Calculated properties

Calculations on a surface Ga atom (bonded to 3 O, and to O of the adsorbate; 1.0 Å below the adsorbate-free surface's top heavy atom) beside adsorbed atomic O on a-InGaZnO₄ (6.9 OH/nm²) (θ = 0.86 nm⁻²) with HSE06 ΔSCF on r²SCAN+rVV10 geometries (remark: its lab check passed, but had no case like this; one small patch, and a learned potential made the glass; the surface is metastable, as it has a lower form; a bond of the surface opens) yield a XPS chemical shift of Ga 2p3/2 from the substrate component of 0.45 eV.